| Formula | Space group | Functional | Remark | Result |
|---|---|---|---|---|
| monoclinic Ba$_{3}$Al$_{2}$Sn$_{4}$ | C2/m | DFT (r2SCAN) | - | single-crystal elastic constant C46 -3.4 GPa |
| cubic NbIrCuGa | F$\bar{4}$3m | DFT (r2SCAN) | - | splitting of the top two valence bands 0.00 eV |
| Li3PmTb2Se6 | C2/m | DFT (r2SCAN) | - | E$_{form}$ -1.95 eV atom⁻¹ |
| orthorhombic PbNiPdO$_{4}$ | Imma | r²SCAN+U | - | Ni spin moment magnitude (with SOC) 1.70 Bohr magnetons |
| monoclinic Sc$_{4}$Hf$_{4}$Zr | C2/m | DFT (r2SCAN) | - | DOS at E$_{F}$ with SOC 0.98 per eV per atom; E$_{coh}$ with spin-orbit coupling 5.04 eV atom⁻¹ |
| monoclinic UCo$_{2}$Ge$_{2}$ | C2/m | DFT (r2SCAN) | - | U 6d electron count per atom (filled states) 2.9; mean energy of the filled uranium 6d states measured from the Fermi level -3.27 eV; U 5f electron count per atom (filled states) 2.9; mean energy of the filled uranium 5f states measured from the Fermi level -0.87 eV; Co 3d electron count per atom (filled states) 7.9; mean energy of the filled cobalt 3d states measured from the Fermi level -1.98 eV |
| cubic LaPtAuIn | F$\bar{4}$3m | DFT (r2SCAN) | - | computed E$_{g}$ 0.00 eV |
| Sr4MnN4 | Pnma | hybrid DFT (HSE06) | - | computed minimum direct band gap 1.86 eV |
| tetragonal ordered Mg$_{0.2}$Zn$_{0.8}$Pt | P4/mmm | DFT (r2SCAN) | metallic, and in good metals electrons carry most of the heat | Pugh's ratio B/G 2.55; P-wave velocity V$_{P}$ 4.39 km s⁻¹; v$_{t}$ 2.23 km s⁻¹; average sound speed v$_{avg}$ 2.49 km s⁻¹; Debye temperature θ$_{D}$ 305 K; minimum lattice thermal conductivity 0.83 W/mK |
| rhombohedral BiAuTe$_{2}$ | R$\bar{3}$m | r²SCAN+rVV10 | - | mean energy of the filled tellurium 5s states measured from the valence band edge -10.76 eV; Te 5p electron count per atom (filled states) 4.4; mean energy of the filled tellurium 5p states measured from the valence band edge -2.11 eV |
| monoclinic Sr$_{3}$Au$_{4}$Sn$_{2}$ | C2/m | DFT (r2SCAN) | - | mean Bader effective charge Q$_{B}$ of Sr 1.43 e; mean Bader effective charge Q$_{B}$ of Au -1.05 e; mean Bader effective charge Q$_{B}$ of Sn -0.03 e |
| orthorhombic Ba$_{4}$InSn$_{3}$ | Pmm2 | DFT (r2SCAN) | - | unscreened Drude plasma energy 1.75 eV; minimum unscreened ħω_p over polarizations 0.31 eV; ħω of the lowest plasmon 9.95 eV; fraction of incident sunlight absorbed by an opaque specimen 59 %; T$_{lum}$ (film thickness 10 nm) 31 %; hyperbolic spectral bandwidth Δ(ħω) 0.01 eV |
| hexagonal BaYMg$_{6}$ | P$\bar{6}$m2 | DFT (r2SCAN) | - | Ba 5p electron count per atom (filled states) 6.0; mean energy of the filled barium 5p states measured from the Fermi level -13.66 eV; Y 4d electron count per atom (filled states) 2.8; mean energy of the filled yttrium 4d states measured from the Fermi level -0.96 eV |
| triclinic C$_{7}$H$_{11}$KO$_{9}$S | P$\bar{1}$ | r²SCAN+rVV10 | - | bulk modulus B$_{0}$ 20 GPa |
| orthorhombic CsRbLi$_{4}$As$_{2}$ | Pmm2 | r²SCAN+rVV10 | - | E$_{form}$ -0.71 eV atom⁻¹ |
| tetragonal Fr$_{2}$SrTa$_{2}$O$_{7}$ | I4/mmm | DFT (r2SCAN) | - | volume 17.1 Å³/atom |